Task: estimate the DFT (r2SCAN) result for RbCu2VS4 (Ama2).
Answer: shear modulus 13 GPa and tensile modulus 33 GPa

Q: What does DFT (r2SCAN) give for rhombohedral Sr3MgIrO6 (R-3c)?
A: The shear modulus is 62 GPa and the tensile modulus is 158 GPa.

Task: estimate the DFT (r2SCAN) result for cubic Lu2AuZn (Fm-3m).
Answer: shear modulus 41 GPa and tensile modulus 107 GPa

Q: What does DFT (r2SCAN) give for monoclinic TaV2C (Cm)?
A: The shear modulus is 94 GPa and the tensile modulus is 241 GPa.

Task: estimate the DFT (r2SCAN) result for Nb2O2F3 (C2/c).
Answer: shear modulus 55 GPa and tensile modulus 140 GPa

Q: What does r²SCAN+rVV10 give for SrLa2Te4 (I-42d)?
A: The shear modulus is 27 GPa and the tensile modulus is 69 GPa.

Q: What does DFT (r2SCAN) give for hexagonal Ta3S4 (P6_3/m)?
A: The shear modulus is 57 GPa and the tensile modulus is 145 GPa.

Task: estimate the DFT (r2SCAN) result for Hf7As4 (C2/m).
Answer: shear modulus 76 GPa and tensile modulus 194 GPa

Task: estimate the DFT (r2SCAN) result for monoclinic Hf5ZrC4 (C2/m).
Answer: shear modulus 99 GPa and tensile modulus 251 GPa

Task: estimate the r²SCAN+rVV10 result for triclinic CuC2H4SI (P-1).
Answer: shear modulus 7 GPa and tensile modulus 19 GPa

Task: estimate the r²SCAN+rVV10 result for monoclinic WGa15Ge4Sb8Te4 (Cm).
Answer: shear modulus 27 GPa and tensile modulus 70 GPa

Task: estimate the r²SCAN+rVV10 result for cubic Zr4Sb3 (I-43d).
Answer: shear modulus 61 GPa and tensile modulus 156 GPa

Task: estimate the DFT (PBEsol) result for D023 HfAl3 (I4/mmm).
Answer: shear modulus 87 GPa and tensile modulus 206 GPa

Task: estimate the DFT (r2SCAN) result for orthorhombic In12V3ReO28 (Imm2).
Answer: shear modulus 71 GPa and tensile modulus 186 GPa

Q: What does DFT (r2SCAN) give for tetragonal Ba2CuIrO6 (I4/m)?
A: The shear modulus is 54 GPa and the tensile modulus is 141 GPa.

Q: What does DFT (PBEsol) give for hexagonal Hf6BeSb2 (P-62m)?
A: The shear modulus is 79 GPa and the tensile modulus is 196 GPa.

Q: What does DFT (r2SCAN) give for tetragonal Zr2Sb2H (P-4m2)?
A: The shear modulus is 55 GPa and the tensile modulus is 134 GPa.

Q: What does r²SCAN+rVV10 give for monoclinic Sc8C5 (C2/m)?
A: The shear modulus is 49 GPa and the tensile modulus is 127 GPa.

Task: estimate the DFT (r2SCAN) result for trigonal La2Pd12Si7 (P-3).
Answer: shear modulus 57 GPa and tensile modulus 152 GPa

Q: What does r²SCAN+rVV10 give for tetragonal VMo2O6 (P4_2/mnm)?
A: The shear modulus is 123 GPa and the tensile modulus is 320 GPa.

Task: estimate the DFT (r2SCAN) result for monoclinic MgWO4 (C2/m).
Answer: shear modulus 28 GPa and tensile modulus 76 GPa

Task: estimate the DFT (r2SCAN) result for ilmenite NaBiO3.
Answer: shear modulus 32 GPa and tensile modulus 82 GPa

Q: What does DFT (r2SCAN) give for CrB-type YGe?
A: The shear modulus is 60 GPa and the tensile modulus is 145 GPa.

Task: estimate the r²SCAN+rVV10 result for monoclinic Cu3Sn4 (C2/m).
Answer: shear modulus 30 GPa and tensile modulus 81 GPa